Simulation summary

[r2SCAN] cubic Mo [Im-3m], substitutional-interstitial Cu-N pair (Cu on the Mo site), 108 atoms in the defect-free supercell: Cu-N distance (in the most stable configuration found) = 1.92 Å